When ordered W₂.₅Mo₀.₅Cr₂ (P4/mmm, #123) is calculated with r2SCAN meta-GGA, the reflectivity for light of wavelength 450 nm is 59 %, the reflectivity for light of wavelength 550 nm is 57 %, the reflectivity for light of wavelength 633 nm is 56 % and the reflectivity for light of wavelength 650 nm is 57 %.

We ran r2SCAN meta-GGA on PtAu₂Sn₂Ge₂ (C2/m, #12) and found that its reflectivity for light of wavelength 450 nm is 62 %, its reflectivity for light of wavelength 550 nm is 65 %, its reflectivity for light of wavelength 633 nm is 69 % and its reflectivity for light of wavelength 650 nm is 69 %.